Calculated properties

| crystal | symmetry | functional | theoretical density [g/cc] | formation energy ΔEcp relative to the most competing phases [meV atom⁻¹] | cohesive energy per atom [eV atom⁻¹] | Fermi-level density of states [per eV per atom] |
|---|---|---|---|---|---|---|
| YNi27Si26 | Pm-3m | r2SCAN meta-GGA | 6.53 | 282 | 4.88 | 0.31 |